DFT results

| Formula | Symmetry | System | Theory | Remark | Result |
|---|---|---|---|---|---|
| AuBGeO$_4$ | I$\bar{4}$ | - | GGA-PBEsol | without LO-TO splitting | highest-frequency Γ mode without LO–TO splitting 911 cm^-1 |
| SnGe3C2 | Cm | at 2 GPa | GGA-PBEsol | - | lowest zone-centre optic mode frequency (negative when imaginary) 67.74 cm^-1 |
| NbTaV | Imma | - | SevenNet-0 (machine-learned potential) | - | E$_{form}$ 0.14 eV atom⁻¹ |
| Sc$_4$Al$_2$CN | P$\bar{3}$m1 | - | LDA (VWN) | - | average DOS within approximately ±0.2 eV of the Fermi level 0.642 states/eV per atom |
| AuCuGa$_2$Se$_4$ | I$\bar{4}$ | in the AuCuIn$_2$Se$_4$ lattice | r²SCAN | - | mean nearest-neighbour (NN) spacing 2.546 Å; average distance from the Ga site to its 4 nearest neighbors 2.529 Å |
| CuHg2AlSe3S | Cm | - | HSE | - | E$_{form}$ -0.55 eV atom⁻¹ |
| Na$_2$SICl$_3$Br$_2$ | Fmm2 | - | GGA-PBEsol | - | electron effective mass m* 0.36 m_e |
| MoAlO4 | Cmmm | - | HSE | doubtful: it includes the strain energy of another functional's geometry | E$_{form}$ -2.36 eV atom⁻¹ |
| TiRuC | Pmn2$_1$ | - | BEEF-vdW | - | average DOS within approximately ±0.2 eV of the Fermi level 0.546 states/eV per atom |
| C11b Cr2Al | I4/mmm | +2% uniaxial strain along [100] | GGA-PBEsol | - | average DOS within approximately ±0.2 eV of the Fermi level 0.860 states/eV per atom; average v$_F$ 2.690 10⁵ m/s; energy relative to the unstrained structure 4.270 meV per atom; uniaxial stress (tension positive) 5.497 GPa |
| AuSO$_4$ (gold(II) sulfate) | I$\bar{4}$ | - | MACE-MPA-0 (machine-learned potential) | - | lowest zone-centre optic mode frequency (negative when imaginary) 56.38 cm^-1 |
| In$_6$AsP$_3$Sb$_2$ | P1 | - | DFT-LDA | doubtful: it includes the strain energy of another functional's geometry | E$_{form}$ -0.15 eV atom⁻¹ |